With r2SCAN molecular dynamics, we obtain for one impact of a neutral 75 eV Ar atom on Si(100)-(2×1), with one Cl on each dimer atom (incident along the normal, aimed at a point 0.1 Å from the highest atom, which is Cl, on a line that passes 0.10 Å from Cl 1.9 Å above the top and 0.67 Å from Si at the top, slab at 0 K, depths below the host's highest atom, negative above it) (remark: one trajectory, not a mean) an instantaneous projectile kinetic energy (t = 0.7 fs) of 75.01 eV, an instantaneous projectile kinetic energy (t = 4.1 fs) of 74.94 eV, an instantaneous projectile kinetic energy (t = 7.5 fs) of 73.92 eV, an instantaneous projectile kinetic energy (t = 11 fs) of 66.77 eV, an instantaneous projectile kinetic energy (t = 15 fs) of 30.93 eV and an instantaneous projectile kinetic energy (t = 16 fs) of 17.85 eV.